With r2SCAN+rVV10 with HSE06 band edges, we obtain for antisite S on the Mo sublattice (S_Mo) in ordered W₀.₅Mo₀.₅S₂ in No. 164 (remark: further charges may be stable) an unpaired electron number in the q = 0 state of 0.00, an unpaired electron number in the q = -1 state of 1 and an unpaired electron number in the q = -2 state of 0.00. With r2SCAN+rVV10 with HSE06 band edges, we obtain for Mn incorporated on the Mg sublattice (Mn_Mg) in Mg₂SrSb₂ in No. 164 an unpaired electron number in the q = 0 state of 5. Calculations on Cl incorporated on the O sublattice (Cl_O) in CoBO₃ in No. 167 with r2SCAN with HSE06 band edges yield an unpaired electron number in the q = +1 state of 0.00 and an unpaired electron number in the q = 0 state of 1. Calculations on Co incorporated on the Mg sublattice (Co_Mg) in ordered Mg₀.₅Hg₀.₅Se in No. 156 with r2SCAN+rVV10 with HSE06 band edges yield an unpaired electron number in the q = 0 state of 3. Calculations on an O interstitial (Oᵢ) in Y₂SrO₄ in No. 227 with r2SCAN with HSE06 band edges yield an unpaired electron number in the q = +1 state of 1, an unpaired electron number in the q = 0 state of 0.00, an unpaired electron number in the q = -1 state of 1 and an unpaired electron number in the q = -2 state of 0.00. With r2SCAN+rVV10 with HSE06 band edges, we obtain for Al incorporated on the Ge sublattice (Al_Ge) in orthorhombic GeS₂ in No. 43 (Wyck. 8a, frac. coords. 0 0 0) an unpaired electron number in the q = +1 state of 0.00, an unpaired electron number in the q = 0 state of 1 and an unpaired electron number in the q = -1 state of 0.00. With r2SCAN with HSE06 band edges, we obtain for a F vacancy (V_F) in Ho₃LiGe₂O₈F₂ in No. 15 (remark: further charges may be stable) an unpaired electron number in the q = +1 state of 0.00, an unpaired electron number in the q = 0 state of 1 and an unpaired electron number in the q = -1 state of 0.00. With r2SCAN with HSE06 band edges, we obtain for antisite Li on the K sublattice (Li_K) in GaLiK₂F₆ in No. 225 an unpaired electron number in the q = +1 state of 1, an unpaired electron number in the q = 0 state of 0.00 and an unpaired electron number in the q = -2 state of 0.00. With r2SCAN with HSE06 band edges, we obtain for Cl incorporated on the O sublattice (Cl_O) in TiBa₂O₄ in No. 14 (site multiplicity 4, Wyckoff letter e, coordinates 0.14 0.68 0.64) (remark: further charges may be stable) an unpaired electron number in the q = +1 state of 0.00, an unpaired electron number in the q = 0 state of 1 and an unpaired electron number in the q = -1 state of 0.00. Calculations on P on Al's site in α-Al2O3 in R-3c with r2SCAN with HSE06 band edges (remark: further charges may be stable) yield an unpaired electron number in the q = +2 state of 0.00, an unpaired electron number in the q = 0 state of 0.00, an unpaired electron number in the q = -1 state of 1, an unpaired electron number in the q = -2 state of 0.00 and an unpaired electron number in the q = -4 state of 0.00. Calculations on a P vacancy (V_P) in Mg₂K₂AsP in No. 99 with r2SCAN+rVV10 with HSE06 band edges yield an unpaired electron number in the q = +2 state of 1, an unpaired electron number in the q = +1 state of 0.00 and an unpaired electron number in the q = 0 state of 1. With r2SCAN with HSE06 band edges, we obtain for P on Si's site in ZrSiO4 in I41/amd an unpaired electron number in the q = +1 state of 0.00, an unpaired electron number in the q = 0 state of 1 and an unpaired electron number in the q = -1 state of 0.00.